Computed values

Crystal; Space group; Functional; Result; experimental value
Bi5As3Te3; R3m; r²SCAN+rVV10; formation energy per atom -0.12 eV/atom; -
low-temperature LiGaSi2O6 clinopyroxene; -; G0W0 with the Bethe-Salpeter equation (from r²SCAN); "calculated optical band gap (G0W0-BSE) 7.42 eV; lowest direct excitonic transition energy from G₀W₀ and the Bethe–Salpeter equation 7.44 eV; calculated exciton binding energy included in the optical gap 0.61 eV"; -
triclinic WMoCl6; No. 1; r²SCAN+rVV10; net magnetic moment μ 0.00 μB/atom; -
AcOBr; P4/nmm; r²SCAN+rVV10; bulk elastic modulus 63 GPa; -
orthorhombic YNiO3 (yttrium nickelate); No. 62; DFT-r2SCAN; O p-orbital contribution to the top of the valence band 57 %; -
trigonal CaPb2F6; No. 164; DFT-HSE06; formation energy per atom -2.94 eV/atom; -
tetragonal MnRuO4; No. 109; DFT-r2SCAN; "density 6.15 g/cm^3; energy above the convex hull of competing phases 3 meV/atom; cohesive energy Ec 5.08 eV/atom"; -
β-plumbic oxide; No. 136; DFT-PBE; formation energy per atom -0.79 eV/atom; formation enthalpy = -277.4 kJ/mol, or -0.9584 eV/atom (plattnerite, 298.15 K)